Calculated properties

Formula	Symmetry	Functional	Longitudinal sound velocity vl (polycrystalline average) [km s⁻¹]	Transverse elastic wave velocity vt of the polycrystalline material [km s⁻¹]	Elastic Debye temperature [K]
chalcopyrite MgSnAs2	I-42d, no. 122	r2SCAN, from the elastic constants	4.44	2.38	259
aluminum bismuth arsenide (Al2BiAs)	I-42d, no. 122	r2SCAN+D3, from the elastic constants	4.51	2.57	283
Al1 Cd1 Sb1 Te1	Pmn21, no. 31	r2SCAN+rVV10, from the elastic constants	3.87	2.04	212
MgGeP2	I-42d	r2SCAN, from the elastic constants	6.29	3.43	402